Computed values

Within r2SCAN, intermetallic V3W in No. 225 is found to have a magnetic moment per atom of 0.00 μB/atom.